Simulation summary

When Cl_O–V_O in monoclinic zirconium oxide (charge +2, spin 1/2, on the O site with 3 Zr at a mean 2.09 Å and the O site with 3 Zr at a mean 2.09 Å, about C1 symmetry, nucleus: O with 3 Zr at 2.10 to 2.14 Å, 4.71 Å from the atom with the most spin) is calculated with r²SCAN on HSE06 geometries, the quadrupole coupling eQVzz/h of ¹⁷O is 0.63 MHz and the net spin on the atom (in its Voronoi cell) is 0.041 electrons.

We ran r²SCAN on HSE06 geometries on Ca_Al–Si_Al in alpha-aluminium oxide (charge -1, spin 1/2, about C1 symmetry, nucleus: O with 1 Si at 1.75 Å and 3 Al at 1.87 to 2.15 Å, 1.75 Å from the atom with the most spin) (remark: this charge is never the stable one) and found that its quadrupole coupling eQVzz/h of ¹⁷O is -3.17 MHz and its net spin on the atom (in its Voronoi cell) is 0.054 electrons.

When C_O–La_Hf in o-hafnium dioxide (Pca2₁) (charge 0, spin 1/2, on the O site with 4 Hf at a mean 2.18 Å, about C1 symmetry, nucleus: O with 3 Hf at 2.01 to 2.22 Å, 2.81 Å from the atom with the most spin) is calculated with r²SCAN on HSE06 geometries (remark: the electron may be partly the host's own), the quadrupole coupling eQVzz/h of ¹⁷O is 1.72 MHz and the net spin on the atom (in its Voronoi cell) is 0.029 electrons.

We ran DD-PBE0 on HSE06 geometries on Al_Si–B_Si in hafnon (hafnium orthosilicate) (charge -1, spin 1/2, about Cs symmetry, nucleus: O with 1 Al at 1.73 Å and 2 Hf at 2.04 to 2.15 Å, 2.77 Å from the atom with the most spin, mean of 2 alike) (remark: the sign means little, as η is near 1) and found that its quadrupole coupling eQVzz/h of ¹⁷O is 1.17 MHz.